Q: What does r2SCAN+rVV10 give for HfTeSe4 (C2/m, #12)?
A: The hole DOS mass m_dh is 0.27 mₑ, the 300 K effective density of valence-band states N_V is 3.5e+18 cm^-3 and the energy separation between the two highest valence bands is 0.82 eV.

Q: What does r2SCAN+rVV10 give for C26H26Cu2N8O8 (P-1, #2)?
A: The hole DOS mass m_dh is 5.9 mₑ, the 300 K effective density of valence-band states N_V is 3.6e+20 cm^-3, the energy separation to the next valence band of the same spin is 0.09 eV and the depth of the opposite-spin valence-band top below the VBM is 0.42 eV.